Computed values

crystal; space group; system; method; remark; result
otherwise H-covered Si(001)-2×1; -; reaction PH3(g) → PH2* + H* (dissociative adsorption) at the two atoms of one dimer (bare Ge and bare Ge), 2.36 nm² cell; transition-state theory on ωB97M-V//r2SCAN+rVV10 with a CCSD(T) cluster correction; r2SCAN+rVV10 missed its lab check on barriers; "log k (base 10, s⁻¹) referenced to the adsorbed state, T = 800 °C 8.4; log k (base 10, s⁻¹) referenced to the adsorbed state, T = 1000 °C 9.0"
tetragonal (P42/nmc) ZrO2 with Sc on 6.25% of the cation sites and compensating vacancies on 1.56% of the O sites; -; clamped to the polar phase's (111) plane at -2% biaxial strain, in its own lowest orientation, one quasi-random Zr30Sc2O63 cell; r2SCAN+rVV10; this method missed its lab check; relative energy (polar Pca2_1 film = 0) -13.6 meV per formula unit
layer-doped t-ZrO2 (P42/nmc, Al cation fraction 12.5%, adjacent cation planes parallel to the polar phase's ac plane filled in succession, charge compensated by vacancies on 3.12% of the O sublattice); -; stress-free, Zr28Al4O62 cell; r2SCAN+rVV10; not checked against measurements; "smallest pseudocubic lattice constant 5.029 Å; intermediate edge length of the pseudocubic cell 5.074 Å; longest edge of the pseudocubic cell 5.141 Å"
bixbyite diindium trioxide; Ia-3; interstitial H atom paired with a native O interstitial, charge 0, spin 1/2, about C1 symmetry, nucleus: In with 6 O at 2.13 to 2.26 Å, 2.5 Å from the atom with the most spin; HSE06 hybrid DFT; this charge is never the stable one; "NQCC of ¹¹⁵In 162 MHz; asymmetry parameter of the electric-field-gradient (EFG) tensor 0.62; local spin population from Voronoi analysis -0.004 electrons; PAW-sphere s spin population of the atom -0.004 electrons; Np↑ − Np↓ in the atom's PAW sphere -0.004 electrons; Nd↑ − Nd↓ in the atom's PAW sphere 0.002 electrons"
second transition state in the aqueous cleavage of the Si-O bond of Si((CH2)3NH2)(OH)2-OSiH3 (a cluster model of a low-k film or a silane's monolayer) by HF; -; "3 further explicit waters, etchant at 1 mol/L, associative path; at this point: Si-O breaks"; B3LYP-D4/C-PCM; -; "distance between the central Si and the leaving O 2.310 Å; magnitude of the imaginary vibrational frequency 167 1/cm"
H-containing amorphous SiBCN (8 at.% H, simulated as Si28B24N54C8H10); -; reaction Si-N + NH3 → Si-NH2 + H-N of one molecule with one Si-N bond, at one 1.71 Å bond picked for a low transition state, with the attacked Si bonded to 2 N and 1 C, and the leaving N to 3 Si at angles of 112° and 114° to the bond; PBE0-D3(BJ) on r2SCAN+rVV10 geometries; "the glass is a bond-switching model; this glass's gap and easiest reactions may be those of defects"; "calculated HOMO–LUMO gap at Γ of the initial molecule-free cell 4.09 eV; calculated Eg (supercell, Γ, pre-reaction complex) 4.01 eV"
elementary step Ir(CH2CHCH2)(CH2CHCH)* → Ir(CH2CHCH2)* + CH2CHCH* on IrAl(110) with mixed Al/Ir termination; -; -; rev-vdW-DF2; this method missed its lab check; forward barrier Ea,fwd, referenced to the adsorbed reactant 1.27 eV
amorphous InGaZnO4 bearing 6.9 OH groups per square nanometer; -; "Si atom (in C6H18N3Si; bonded to 3 N, and to O of the surface) of reacted SiH(NMe2)3 (split into C6H18N3Si (on O) and H (on Ga)), coverage 0.86 per nm²"; HSE06 ΔSCF on r2SCAN+rVV10 geometries; "its lab check passed, but had no case like this; one small patch, and a learned potential made the glass; the surface is metastable, as it has a lower form; other products may be lower"; EB(Si 2p3/2) (adsorbate-free surface E_vac = 0, calibrated to one experimental line) 106.48 eV
monolayer of MoS2; -; one impact of a neutral 25 eV H atom, incident along the normal, aimed at a point 0.1 Å from the highest Mo atom, on a line that passes 1.77 Å from S at the top and 1.80 Å from S at the top, slab at 0 K, at the moment of the greatest force on the projectile; RPBE on r2SCAN geometries; "not checked against measurements; one trajectory, not a mean"; E_pot relative to the resting slab plus the isolated projectile 24.77 eV
Ir; Fm-3m; in tension along [221], other stresses relaxed; GGA-PBEsol; -; "true stress at 1% tensile strain 6.29 GPa; true stress at 2.5% tensile strain 14.6 GPa; true stress at 5% tensile strain 25.8 GPa"
gas-phase oxidative addition Ir(MeCp) + CH3OH → IrH(CH3O)(MeCp); -; -; ωB97M-V//ωB97X-D3(BJ); "this method missed its lab check on activation energies; strong spin-orbit coupling is left out"; enthalpy of the singlet transition state relative to the separated reactants at 298 K -61.3 kJ/mol
amorphous 1:3:2 indium-gallium-zinc oxide; -; "O atom (bonded to 2 Ga and 1 Zn; to 1 In, 2 Ga and 1 Zn without the defect; 1.71 Å from the defect) at an O vacancy holding two H (charge +2; as one H on metal and a hydroxyl; the missing O was bonded to 1 Ga and 3 Zn; nearest metals Ga at 1.7 Å, Zn at 2.1 Å, Zn at 2.2 Å, Zn at 2.7 Å and Ga at 3.0 Å)"; LAK on r2SCAN geometries; "such values missed their lab check; a learned potential made the glass; includes a lasting rearrangement of the glass"; nuclear quadrupole coupling constant C_Q of ¹⁷O 3.05 MHz
surface decomposition of AlHBr* to AlH* + Br* on the Al termination of Al3Ta(110); -; -; harmonic transition-state theory on RPBE//rev-vdW-DF2; -; "log10 of the forward rate constant in s⁻¹ at 200 °C 6.6; log10 of the forward rate constant in s⁻¹ at 300 °C 7.7; log10 of the forward rate constant in s⁻¹ at 400 °C 8.4; log10 of the reverse rate coefficient in s⁻¹ per surface site at 300 °C, for unit coverages of the reacting species 10.8"
B-doped wurtzite GaN with B on 6.25% of cation sites; -; stress-free, one quasi-random Ga45B3N48 cell, single domain; HSE06 hybrid DFT; not checked against measurements; "elastic stiffness C11 382 GPa; elastic stiffness C12 136 GPa; elastic stiffness C13 100 GPa; elastic stiffness C33 416 GPa; elastic stiffness C44 106 GPa"
gas-phase reaction GaMe2(OiPr) + HF → GaMeF(OiPr) + CH4; -; -; transition-state theory on PBE0-D3(BJ); "not checked against measurements; the barrier from the reactants' complex may be much higher"; "log10 of the pseudo-first-order rate coefficient (s⁻¹) at 200 °C under 100 Pa of the co-reactant -0.6; log10 of the pseudo-first-order rate coefficient (s⁻¹) at 300 °C under 100 Pa of the co-reactant -0.1; log10 of the pseudo-first-order rate coefficient (s⁻¹) at 400 °C under 100 Pa of the co-reactant 0.3"
aqueous species SiO2(C6H4NO2)(OH)²⁻; -; "tetrahedral, singlet, ligand bound by 1 ring N; ligand, in any protonation state: picolinate"; ωB97M-V/SMD//B3LYP-D4 with 12 explicit outer waters; -; total intrinsic atomic orbital (IAO) charge on the outer waters -0.75 e
gaseous Lu(NEt2)3; -; -; PBE0-D3(BJ); -; "interatomic distance between the central lutetium atom and the nitrogen atom of the ligand 2.134 Å; intrinsic atomic orbital (IAO) charge of the central Lu atom 1.10 e; net atomic charge of the central lutetium atom by Bader partitioning 2.06 e"
Zn-Ti co-doped wurtzite AlN with 8.33% Zn and 8.33% Ti on the cation sites; -; (0001) film at +2% biaxial strain, one quasi-random Al40Zn4Ti4N48 cell, single domain; DFT-LDA; not checked against measurements; "piezoelectric constant e33 2.49 C/m2; piezoelectric constant e31 -0.55 C/m2; piezoelectric constant e15 -0.18 C/m2; effective e31 of a clamped film -1.71 C/m2"
tetragonal (P42/nmc) HfO2:Gd with Gd at a cation-site fraction of 6.25% and compensating V_O at an O-site fraction of 1.56%; -; clamped to the polar phase's (001) plane at -1% biaxial strain, in its own lowest orientation, one quasi-random Hf30Gd2O63 cell; GGA-PBEsol; not checked against measurements; orientationally averaged ε∞ 5.13
first intermediate in the aqueous oxidation of the Si-H bond of Si(GeH3)2(OH)-H (a cluster model of SiGe) by peracetic acid; -; "3 further explicit waters, etchant at 1 mol/L, multistep oxidation; at this point: adduct"; B3LYP-D4/C-PCM; -; distance between the central Si and the leaving H 1.486 Å
amorphous 3:1:2 indium-gallium-zinc oxide; -; "O atom (bonded to 2 In and 2 Zn; 2.58 Å from the defect) at an O vacancy holding one H (charge -1; as H on metal; the missing O was bonded to 3 In and 1 Zn; nearest metals In at 1.7 Å, In at 2.1 Å, In at 2.5 Å, In at 2.7 Å and Zn at 3.7 Å)"; LAK on r2SCAN geometries; "such values missed their lab check; a learned potential made the glass; it may ionize in a larger cell; metals trap two of the electrons, and in HSE06 such forms are almost never as stable as charge +1"; nuclear quadrupole coupling constant C_Q of ¹⁷O -0.87 MHz
clean Mo(110) surface; -; reaction imidazole → N2C3H3* + H* (by N-H scission), 1.12 nm² cell, gas at 10 Pa; transition-state theory on r2SCAN+rVV10; "this method missed its lab check on sticking probabilities; with estimated vibrations"; "log10(A / s⁻¹) for the reaction from the adsorbed state at 250 °C 14.2; decadic logarithm of the rate coefficient in s⁻¹ for reaction out of the adsorbed state at 250 °C 5.6"
fragmentation of gaseous RuCl(CO)⁺ to Ru(CO)⁺ and a neutral Cl atom; -; -; ωB97M-V//ωB97X-D3(BJ); not checked against measurements; dissociation energy at 0 K 2.52 eV
initially bare Cu(111), after adsorbing 6.1 F per nm²; -; 0.66 nm² cell; r2SCAN+rVV10; -; "average Bader charge, before surface modification, on surface Cu atoms that receive 1 added F -0.03 e; mean Bader charge of surface Cu bonded to 1 added F, after modification 0.21 e; initial mean bond distance to back-bonded Cu neighbors, intact bonds, for surface Cu that takes up 1 added F 2.513 Å; post-modification average Cu–Cu back-bond distance (unbroken bonds) at surface Cu sites with 1 added F 2.508 Å"
Zn-Hf co-doped wurtzite AlN with 8.33% Zn and 8.33% Hf on the cation sites; -; (0001) film at 0% biaxial strain, one quasi-random Al40Zn4Hf4N48 cell; r2SCAN+rVV10; -; "effective coordination number (ECN) of N 3.9; mean bond distance of N to its bonded neighbours 1.911 Å"
F⁻ formation from gas-phase SiF2ClBr⁻ by neutral loss of SiFClBr; -; -; ωB97M-V//ωB97X-D3(BJ); not checked against measurements; dissociation energy at 0 K 4.05 eV
F-atom loss on electron ionization of gaseous NbF2Cl (products: NbFCl⁺ + F + 2 e⁻); -; -; ωB97M-V//ωB97X-D3(BJ); not checked against measurements; thermochemical onset at 0 K 13.89 eV
gaseous NbCl4(NHMe); -; name: tetrachloro(methylamido)niobium; ωB97X-D3(BJ); -; "Nb partial atomic charge (Hirshfeld) 0.78 e; minimum Hirshfeld charge on a single Cl atom -0.21 e; most positive stockholder (Hirshfeld) charge of any Cl atom -0.17 e; Hirshfeld charge on the methylamido ligand -0.04 e"
diamond cubic elemental silicon; Fd-3m; C at a substitutional site paired with an interstitial Cr atom, charge 0, spin 2, about Cs symmetry, nucleus: Si with 3 Si at 2.31 to 2.36 Å and 1 Cr at 2.39 Å, 2.39 Å from the atom with the most spin; r2SCAN on HSE06 geometries; the isotropic part lacks core polarization; "²⁹Si a_iso 35.2 MHz; axial spin-dipolar term b of the ²⁹Si A-tensor (A∥ = a_iso + 2b) 3.72 MHz"
substrate-free 1L h-BN with one adsorbed F atom; -; -; HSE06 hybrid DFT; "the conduction band edge is a weakly bound state; such values missed their lab check"; (0/-) acceptor level below the conduction band 4.32 eV
amorphous Si4O5N2 network; -; one NO molecule, at one cell's bottleneck, in a ring of 7 Si, 2 N and 5 O atoms, centred 1.81 Å from the nearest atom of the undisturbed glass, closest contact N to O 2.17 Å; PBE0-D3(BJ) on r2SCAN+rVV10 geometries; "not checked against measurements; a learned potential made the glass; the search can miss sites where the gas takes an electron or reacts"; "gas permeation barrier, taken as the maximum insertion energy along the easiest path through the glass with respect to the free gas 2.17 eV; bottleneck energy of the easiest diffusion path through the glass, relative to the most stable site 2.38 eV"
gas-phase reaction SnMe3(NEtMe) → SnMe3(NHMe) + C2H4; -; -; PBE0-D3(BJ); not checked against measurements; "single-step enthalpy barrier at 298 K 242.2 kJ/mol; single-step entropy of the transition state relative to the reactants at 298 K and 1 bar 8 J/(mol K)"